1. amorphous Al2SiO5, reaction Al-O + HF → Al-F + H-O of one molecule with one Al-O bond, at one 1.72 Å bond picked for a low transition state, with the attacked Al bonded to 4 O, and the leaving O to 1 Si and 1 Al at an angle of 156° to the bond: PBE0-D3(BJ) on r2SCAN+rVV10 geometries (remark: a learned potential made the glass) calculated zone-centre energy gap of the cell prior to the molecule's arrival 6.47 eV
2. B2H6 adsorbed on bare α-quartz SiO2(0001) with siloxane-bridge termination, coverage 0.70 per nm², intact: r2SCAN+rVV10 total Bader charge summed over the adsorbate atoms, net of nuclear charge 0.00 e, adsorption-induced vacuum level shift 0.02 eV
3. SiF2 on Ni-terminated delta-Ni2Si(100) (axes b < a < c): r2SCAN+rVV10//rev-vdW-DF2 (remark: the same calculation in rev-vdW-DF2 missed its lab check) adsorption energy (negative values indicate binding) -2.73 eV, formation energy taking HF(g), SiH4(g) and H2(g) as reference states -3.59 eV
4. rhombohedral indium gallium zinc oxide in R3m, N replacing O, ordered model, (3 Ga + 1 Zn)-coordinated O site, charge -1, no free-carrier scattering, 1e20 defects/cm³, averaged over directions: PBEsol (partly with r2SCAN force constants) + T-matrix and Boltzmann transport (remark: the same calculation in r2SCAN missed its lab check on dopants that give free carriers; the defect's scattering is probably a little low; the real, disordered material conducts heat much less well) κL (300 K, defect IFC perturbation only) 22.4 W/m·K